compound  space group  system  method  E_vac − E_CBM [eV]
Si1 Sn1(100) surface  Pmma  6.4 Å thick hydrogen-passivated film  DFT (PBE)  4.02
Cl1 Ga1 Te1  -  Sn_Ga defect in a sheet, 1 in every 12 substituted  HSE06@PBE  4.98
As1 Ga1 In1 P1(010) surface  Pm  10.2-Å-thick slab  DFT (PBEsol)  4.14
akimotoite (MgSiO3)  -  (0001)-oriented surface, 4.6-Å-thick slab  DFT (PBE)  1.28